Calculated properties

At the TASK on r2SCAN geometries level, F-43m SiGe containing 8.7×10²⁰ cm⁻³ of C_Si defects (3.7% of Si sites) (ordered alloy, periodic array of neutral dopants, at the undoped r2SCAN lattice, no spin-orbit coupling) (remark: the same calculation in HSE06 missed its lab check; other states lie between the host-like edges) shows a theoretical doped-minus-undoped band gap difference using the host-like band edges of 0.022 eV.

According to r2SCAN with semicore states, a Ga atom (bonded to 4 O at 1.81 to 1.85 Å) in amorphous InGaZnO4 (cooled at 3 K/ps) (defect-free, quenched sample 8) (remark: such values missed their lab check; a learned potential made the glass; the sign means little, as η is near 1) has a NQCC C_Q for Ga-71 of 9.4 MHz.

At the r2SCAN+rVV10 level, polar orthorhombic (Pca21) ZrO2 with Er on 6.25% of the cation sites and compensating vacancies on 1.56% of the O sites ((111) film at 0% biaxial strain, one quasi-random Zr30Er2O63 cell) shows an average transverse effective charge Z*T of Er of 3.94 e, an average transverse effective charge Z*T of Zr of 5.34 e and an average transverse effective charge Z*T of O of -2.67 e.

According to HSE06 on r2SCAN geometries, a Zn atom (bonded to 4 O; 3.29 Å from the defect) at interstitial H (charge -1; as a hydroxyl; nearest metals Zn at 2.4 Å, Zn at 2.5 Å, Zn at 2.5 Å, Zn at 2.6 Å and Zn at 2.7 Å) in a-InZnO (In:Zn = 1:5) (remark: such values missed their lab check; a learned potential made the glass; metals trap two of the electrons, and in HSE06 such forms are almost never as stable as charge +1; includes a lasting rearrangement of the glass) has a ⁶⁷Zn quadrupolar coupling constant C_Q of 13.5 MHz.

At the DFT-r2SCAN level, interstitial H near the interface of SiO2 on Si(001) under 1.5% biaxial tension (0.4 Å into the amorphous SiO2 from interface 1, bonded to 1 Si at charge +1, bonded to 1 H at charge -1) (remark: one site in one model; shallow levels aren't counted; includes a wider rearrangement of the stack) shows a thermodynamically stable charge state across the entire band gap of Si of 1 e.

At the r2SCAN+rVV10 level, rutile-structured TiO₂ ((100) film clamped to the lattice of RuO2, space group Pnn2, the ideal rutile cell's axes) (remark: not checked against measurements; the cell is polar, so this may be a frozen ferroelectric's response; undoped rutile TiO2 comes out much too soft) shows a polarization estimated from nominal ionic charges of 32.4 μC cm⁻².

According to harmonic transition-state theory on RPBE//rev-vdW-DF2, the reaction cyclo[CH2CHCHCHCHCHCHCH]* + O* → cyclo[CHCHCHCHCHCHCHCH]* + OH* on Cu(111) has a common logarithm of the rate constant of the forward reaction in s⁻¹ per site, at 200 °C and unit coverages of 9.7, a common logarithm of the rate constant of the forward reaction in s⁻¹ per site, at 300 °C and unit coverages of 10.3, a common logarithm of the rate constant of the forward reaction in s⁻¹ per site, at 400 °C and unit coverages of 10.7 and a log10(k_rev/s⁻¹) at 300 °C, per site at unit coverages of 4.3.

At the DFT-r2SCAN level, an O atom (bonded to 1 In and 3 Zn; 2.79 Å from the defect) at an O vacancy holding one H (charge -1; as H on metal; the missing O was bonded to 2 Ga and 2 Zn; nearest metals Ga at 1.3 Å, Zn at 1.8 Å, Zn at 2.0 Å, Zn at 3.1 Å and Ga at 3.6 Å) in amorphous In-Ga-Zn oxide (In:Ga:Zn = 1:3:6) (remark: not checked against measurements; a learned potential made the glass; metals trap two of the electrons, and in HSE06 such forms are almost never as stable as charge +1; includes a lasting rearrangement of the glass; without the cell's charged background, about 0.2 eV higher per unit of positive charge; with the core hole its sign may differ) shows an initial-state O 1s core-level binding energy shift relative to the O average in the defect-free film of -0.42 eV and a change in the atom's initial-state O 1s binding energy on introducing the defect of -0.20 eV.

According to HSE06 on r2SCAN+rVV10 geometries, single-layer MoSe₂ capped with one H-MoSTe layer (S-Mo-Te, Te outermost) in AbA-BaB stacking order (sites lettered from the bottom, anions in capitals, strained to a common lattice) (remark: not checked against measurements) has a VBM at Γ relative to the vacuum level above of -4.031 eV, a layer-resolved VBM weight (layer 1, numbered bottom to top) of 60 %, a layer-resolved VBM weight (layer 2, numbered bottom to top) of 40 %, an E_CBM(0.56 Γ→K) − E_vac (top side) of -3.133 eV, a CBM weight on layer 1 from the bottom of 2 % and a CBM weight on layer 2 from the bottom of 98 %.

At the rev-vdW-DF2 level, Mo((CH3)3CN)2(N(CH3)2)2 adsorbed on Mo(110) precovered with 1.7 N(CH3)2 per nm² (1.75 nm² cell) shows a q_ads (Bader) of -1.43 e, a work function shift upon adsorption of -0.62 eV and a top harmonic vibrational frequency of the adsorbed species of 3066 cm-1.

At the DD-r2SCAN level, Mo on the Si site (Mo_Si) in 4H-SiC (in its lowest form at each charge) (remark: not checked against measurements) shows an algebraically smallest eigenvalue of Pij, the elastic dipole tensor, in the +1 charge state with EF at the valence-band edge (positive if the crystal expands) of 2.5 eV, an elastic dipole P_mid (intermediate eigenvalue, positive for outward expansion of the crystal), charge +1, EF = VBM of 10.6 eV and a largest principal elastic dipole component, q = +1, Fermi level referenced to and set at the VBM (positive sign for lattice dilation) of 13.1 eV.

At the LAK on r2SCAN geometries level, an O atom (bonded to 1 In and 2 Ga; 3.80 Å from the defect) at interstitial H (charge +1; as a hydroxyl; nearest metals Zn at 2.4 Å, Zn at 2.6 Å, In at 2.7 Å, In at 2.7 Å and In at 2.8 Å) in a-InGaZnO (In:Ga:Zn = 2:2:1) (remark: such values missed their lab check; a learned potential made the glass) shows a C_Q (e²qQ/h) of ¹⁷O of 4.71 MHz.

According to HSE06 on r2SCAN geometries, an In atom (neighbours O at 2.08, 2.12, 2.18 and 2.31 Å; H at 1.80 Å; nearest metal In at 3.17 Å; 1.8 Å from the defect) at an O vacancy holding one H (charge -1; as H on metal; the missing O was bonded to 4 In; nearest metals In at 2.2 Å, In at 2.4 Å, In at 2.5 Å, In at 2.6 Å and In at 2.6 Å) in a-InGaZnO (In:Ga:Zn = 10:1:1) (remark: such values missed their lab check, which had only other elements; a learned potential made the glass; it may ionize in a larger cell; metals trap two of the electrons, and in HSE06 such forms are almost never as stable as charge +1) has a ¹¹⁵In quadrupolar coupling constant C_Q of -223 MHz and an asymmetry parameter η of the electric field gradient tensor of 0.15.

At the r2SCAN+rVV10 level, the reaction Mo(PhEt)2 → Mo(PhEt)* + PhEt* (Mo(PhEt)2 = bis(ethylbenzene)molybdenum) at a full inhibitor layer of butylphosphonic acid (bound by BuPO3H2 → PC4H10O3* + ½ H2; 5.6 per nm²) on bare TiN(100) (1.78 nm² cell) (remark: not checked against measurements; a surface atom is drawn up, over an unknown barrier; from a constrained structure, not a true saddle; its electronic state is in doubt; the inhibitors move aside, over an unknown barrier) shows an ETS − E(separated reactants) of 10.49 eV, a barrier height measured from the adsorbed state of 11.00 eV and a TS energy on the inhibited surface relative to that on the uninhibited surface, each at its best site of 10.51 eV.

At the harmonic transition-state theory on r2SCAN+rVV10//rev-vdW-DF2 level, SiCl₂N(CH₃)₂* dissociation into N(CH₃)₂* + SiCl₂* on the silicon-terminated (210) surface of TiSi (b < c < a setting) (remark: the same calculation in rev-vdW-DF2 missed its lab check on barriers) shows a log10 of the forward rate coefficient in s⁻¹ at 200 °C of 4.8, a log10 of the forward rate coefficient in s⁻¹ at 300 °C of 6.4, a log10 of the forward rate coefficient in s⁻¹ at 400 °C of 7.5 and a log10(k_rev/s⁻¹) at 300 °C, per site at unit coverages of 10.1.

At the r2SCAN+rVV10//rev-vdW-DF2 level, the reaction SiHF3* → SiF3* + H* on W(110) (remark: the same calculation in rev-vdW-DF2 missed its lab check; it probably has a faster way to split; no saddle was found on the path) shows an energy barrier of the proposed pathway from the adsorbed reactant of 0.09 eV and a barrier along the proposed path, relative to the gas-phase reactant of -0.24 eV.

According to DFT-HSE06, silicon dangling bond with two N neighbors and one O neighbor, near the interface between Si(001) and Si₂N₂O (3.5 Å into the amorphous Si2N2O from interface 1, total charge +1, reaction: among the atoms of Si-H + H on an anion, a step that breaks O-H and forms H-H) (remark: one path at one site in one model; a more direct path may be much lower; the H2 is bound to the site; the end is hardly a minimum; not checked against measurements) has an energy of the transition state relative to the final state of 0.00 eV.

At the HSE06 on r2SCAN geometries level, an In atom (bonded to 5 O; 3.76 Å from the defect) at an O vacancy holding one H (charge -1; as H on metal; the missing O was bonded to 3 In and 1 Ga; nearest metals In at 2.0 Å, Ga at 2.1 Å, In at 2.5 Å, In at 3.3 Å and In at 3.6 Å) in a-InGaO (In:Ga = 3:1) (remark: such values missed their lab check, which had only other elements; a learned potential made the glass; it may ionize in a larger cell; metals trap two of the electrons, and in HSE06 such forms are almost never as stable as charge +1; includes a lasting rearrangement of the glass) shows a ¹¹⁵In quadrupolar coupling constant C_Q of 302 MHz.

At the r2SCAN-D4/SMD//B3LYP-D4 level, the aqueous cleavage of the Zr-O bond of ZrF3-OZr(OH)3 (a cluster model of ZrO2) by H2O2 (keeping its O-O bond) (3 further explicit waters, etchant at 1 mol/L, a path on which the metal first binds the new group) (remark: this method missed its lab check; in ωB97M-V/SMD it lies below a neighboring minimum, so is no barrier from that side; includes the metal's uptake of water; the metal may hold too few waters; forms with a further bridge, which can be much lower, were left out) shows a ΔG‡ of TS3 for Zr–O formation with H transfer at 25 °C, measured from the separated reactants of -109.5 kJ mol⁻¹.

According to r2SCAN+rVV10//rev-vdW-DF2, the elementary step Al(C₂H₅)₃F* + TaF₄* → Al(C₂H₅)₂F* + Ta(C₂H₅)F₄* on Al-terminated Al₃Ta(110) (remark: the same calculation in rev-vdW-DF2 missed its lab check; the saddle is only one stage's, and another may be higher; DFT didn't follow the whole path) has an Ea relative to separately adsorbed reactants of 0.53 eV.

At the transition-state theory on PBEsol level, a single Ag adatom on a pseudomorphic Ag monolayer on Pt(111) (remark: not checked against measurements; the added element's arrangement is assumed; only a scale, as the barrier is under 3 kT) shows a per-path rate constant for hopping in the lowest-barrier direction at 25 °C of 1.2e+11 s⁻¹, a per-path rate constant for hopping in the lowest-barrier direction at 100 °C of 1.9e+11 s⁻¹, a per-path rate constant for hopping in the lowest-barrier direction at 250 °C of 3.3e+11 s⁻¹ and a per-path rate constant for hopping in the lowest-barrier direction at 400 °C of 4.5e+11 s⁻¹.

At the RPBE//rev-vdW-DF2 level, MoOBr₂(a) → MoOBr(a) + Br(a) on the Si-terminated (110) face of Mo₃Si (remark: this method puts whole depositions too far uphill) shows a reaction energy with each species adsorbed separately of -0.19 eV.

At the DFT-PBEsol level, anatase TiO₂ with 4 Ti replaced by Ta and 1 Ti vacancy per 16 f.u. (lowest arrangement found, stress-free, space group C2, the ideal anatase cell's axes a ≤ b) (remark: not checked against measurements) shows an a of 3.831 Å, a length of lattice vector b of 3.831 Å, a lattice parameter c of 9.493 Å, a formula-unit volume of 34.83 Å^3 and a maximum deviation of the cell angles from 90° of 0.1 °.

At the r2SCAN with half a core hole level, an O atom (neighbours Ga at 1.84 Å (which has 4 O), Ga at 2.01 Å (5 O), In at 2.08 Å (6 O); 2.77 Å from the defect) at an O vacancy (charge +2; the missing O was bonded to 2 In and 1 Ga; nearest metals In at 2.1 Å, In at 2.4 Å, Ga at 2.6 Å, Ga at 3.6 Å and In at 3.7 Å) in amorphous In-Ga oxide (In:Ga = 1:1) (1 eV broadening, energy scale calibrated to ZnO's measured peak) (remark: such values missed their lab check; a learned potential made the glass; includes a lasting rearrangement of the glass) shows an O K-edge onset energy (σ = 0.25 Mb) of 531.87 eV, a centre of gravity of the oxygen K-edge X-ray absorption spectrum over 528–548 eV of 539.23 eV, an E_peak (O K-edge XAS, peak 1 of 3) of 534.5 eV, an energy of the 2nd of 3 peaks in the O K-edge XANES of 538.5 eV and a position of the 3rd of 3 oxygen K-edge X-ray absorption peaks of 546.2 eV.

At the LDA + Landauer transport level, Co substituting for Al at the (211) twin boundary in θ-CuAl2 (1.36 solute atoms per nm²) (remark: the same calculation in r2SCAN missed its lab check on pure metals' clean boundaries; may include another fault beside the boundary; what a magnetic solute adds depends strongly on the functional; the functionals differ on the solute's moment; may not be converged; its magnetic state is unsure) shows a spin-up areal resistance of 2.05 fΩ m² and a spin-down RA product of 2.05 fΩ m².

According to r2SCAN on r2SCAN+rVV10 geometries, an Al atom (in C4H10Al; bonded to 2 C, and to 2 N of the surface) of the adsorbed product of the step N-H* + AlEt3 → N-AlEt2* + C2H6 on (101̄0) surface of AlN with one NH₂ group bound to each outermost aluminum atom and one hydrogen atom to each outermost nitrogen atom (coverage 1.08 per nm²) (remark: the product may have lower forms) has a ground-state Bader charge of Al of 2.33 e, a q_Bader(Al) with the core hole (hole charge included) of 2.39 e and a change in adsorbate Bader electron population from the ground state to the core-hole state (overestimates electron transfer) of 0.37.

At the RPBE on r2SCAN geometries level, vacancy-mediated Ag diffusion in hexagonal TaN [P6̄m2, hexagonal] (on N's site, paired with a vacancy of N) (remark: the same calculation in r2SCAN missed its lab check; may not be converged with the cell's size; an upper bound) shows an activation energy for diffusion with a frozen-in vacancy concentration of 2.48 eV.

At the RPBE level, a Lu vacancy (V_Lu) in cubic Al₂Lu [Fd3̄m, cubic] (remark: the same calculation in r2SCAN missed its lab check on diffusion in compounds) shows a diffusion barrier of 0.78 eV and a Q (formation plus migration), stoichiometric crystal at 300 °C of 2.49 eV.

According to DFT-r2SCAN, N on O's site in amorphous In2O3 (at an O site originally bonded to In at 2.15 Å, In at 2.17 Å, In at 2.20 Å, In at 2.33 Å, Fermi level at the conduction band minimum, against ½N2 and ½O2) (remark: a learned potential made the glass; not checked against measurements, and a related check on crystals missed; a single hole may be bound too weakly; one site in one model) has a charged-state formation energy (q = 0) of 4.57 eV.

According to r2SCAN+rVV10, layered hexagonal (held flat) Al0.75Sc0.25N with Ga on 16.7% of the cation sites (clamped to the wurtzite phase's (0001) plane at -3% biaxial strain, one quasi-random Al28Sc12Ga8N48 cell) has a CN_eff(N) of 3.1 and a mean interatomic distance from N to its bonded neighbors of 1.812 Å.

According to ωB97X-D3(BJ), gaseous AuCl(CNMe)⁻ (doublet, anion of: chloro(methyl isocyanide)gold) has a ZPE of 1.281 eV, a lowest harmonic frequency of 64 cm-1 and a largest harmonic wavenumber of 3096 cm-1.

At the ωB97X-D3(BJ) level, gaseous CHClBr⁺ (singlet, cation of: bromochloromethyl radical) shows a harmonic normal-mode frequency no. 1 of 6 counted from the lowest of 292 cm-1, a harmonic normal-mode frequency no. 2 of 6 counted from the lowest of 770 cm-1, a harmonic normal-mode frequency no. 3 of 6 counted from the lowest of 888 cm-1, a harmonic normal-mode frequency no. 4 of 6 counted from the lowest of 1049 cm-1, a harmonic normal-mode frequency no. 5 of 6 counted from the lowest of 1319 cm-1 and a harmonic normal-mode frequency no. 6 of 6 counted from the lowest of 3184 cm-1.